Calculated properties

scandium-doped Hf0.5Zr0.5O2 in the polar Pca2_1 phase, Sc on 12.5% of cation sites with compensating V_O on 3.12% of O sites, on a (111) polar-phase template at 0% epitaxial strain, in its own energetically favored orientation, one Hf14Zr14Sc4O62 quasirandom configuration; r²SCAN+rVV10; effective coordination number of O 3.4; mean bond distance of O to its bonded neighbours 2.134 Å
tetragonal (P42/nmc) HfO2 with Al on 3.12% of the cation sites and P on 3.12% of the cation sites, stress-free, one quasi-random Hf30AlPO64 cell; r²SCAN+rVV10 (remark: the tetragonal cell is distorted, and is tetragonal only on average); effective coordination number of O 3.1; mean bond distance of O to its bonded neighbours 2.078 Å